DFT results

- rhombohedral MgCdPt3Si (space group R3m): PBEsol atomic volume 16.1 A^3/atom